- hydroxylated α-cristobalite SiO₂(101) (single silanols, 4.9 OH/nm²), band of the torsion of OH bonded to Si (mixed with the Hf-C stretch of CH3 bonded to Hf; one mode per cell) at the reacting site after the step O-H* + Hf(MeCp)2Me(OMe) → O-Hf(MeCp)2Me* + MeOH, cell covering 1.6 square nanometres: r²SCAN+rVV10 (remark: the product may have lower forms) contrib. of named motion to band 56 %